First-principles data

Within r2SCAN+rVV10, AlMe2(OiPr) adsorbed on α-quartz SiO2(0001) with 9.7 geminal silanols per nm² (coverage 0.70 × 10¹⁴ cm⁻², molecular state) is found to have a distortion energy of the surface on adsorption of 0.58 eV, an adsorbate distortion energy of 0.51 eV, an adsorbate-surface interaction energy E_int at the adsorbed geometry of -2.66 eV and a ΔE_c,nl on adsorption (nonlocal dispersion term) of -0.41 eV.